First-principles data

r2SCAN+D3(BJ)-ATM predicts that Cs2Li2ZrSe4 in C222 has a hole mass (harmonic mean over directions) of 1.112 m_e.
r2SCAN+D3(BJ) predicts that Sb6WO12 in R-3 (remark: doubtful) has a hole mass (harmonic mean over directions) of 1.231 m_e.
DFT (PBEsol) predicts that KLi2SbSe2S2 in Fmm2 has a hole mass (harmonic mean over directions) of 1.340 m_e, a shear modulus (Hill average) of 12.40 GPa, a Young's modulus (Hill average) of 31.76 GPa, a highest zone-centre vibration of the computed cell of 365.8 cm⁻¹, an energy of mixing from KLi2SbSe4 and KLi2SbS4 in the I-42m structure of 5.068 meV/atom and a Poisson's ratio (Hill average) of 0.281.
DFT (PBEsol) gives ordered Rb0.6K0.4I in Immm a hole mass (harmonic mean over directions) of 1.123 m_e.
LMBJ predicts that Ga6AsP3Sb2 in P1 (remark: doubtful) has a hole mass (harmonic mean over directions) of 0.209 m_e.
r2SCAN meta-GGA gives NaTaAs2 in I-42d a hole mass (harmonic mean over directions) of 0.639 m_e.
r2SCAN meta-GGA gives Rb3ClI2 in P-3m1 a hole mass (harmonic mean over directions) of 1.506 m_e.
r2SCAN meta-GGA predicts that K2Li2TiSe4 in C222 has a hole mass (harmonic mean over directions) of 0.889 m_e.
DFT (PBEsol) predicts that Cs2CaTeS in Ima2 has a hole mass (harmonic mean over directions) of 1.014 m_e and a highest zone-centre vibration of the computed cell of 290.3 cm⁻¹.
mTASK predicts that KInCl2 in R-3m (remark: doubtful) has a hole mass (harmonic mean over directions) of 5.199 m_e.
DFT-LDA predicts that Mo3S4SeTe in Cm has a hole mass (harmonic mean over directions) of 0.875 m_e.
DFT (PBEsol) gives ZnHgIn2F10 in P-1 a hole mass (harmonic mean over directions) of 3.409 m_e, a shear modulus (Hill average) of 15.57 GPa, a Young's modulus (Hill average) of 40.75 GPa, a highest zone-centre vibration of the computed cell of 547.0 cm⁻¹, a Poisson's ratio (Hill average) of 0.308 and a longitudinal speed of sound in a polycrystal of 3.195 km/s.
DFT-LDA gives Cd2Be4SOTe4 in C2 (remark: doubtful) a hole mass (harmonic mean over directions) of 0.274 m_e.
DFT-LDA gives Sn2Bi2STe4 in R3m (remark: doubtful: the gap is so narrow that the bands may be inverted) a hole mass (harmonic mean over directions) of 0.379 m_e.
TM predicts that CsKAg2O4 in C2 (remark: doubtful) has a hole mass (harmonic mean over directions) of 3.015 m_e.
TASK gives BaTeI in Immm (remark: doubtful) a hole mass (harmonic mean over directions) of 1.409 m_e.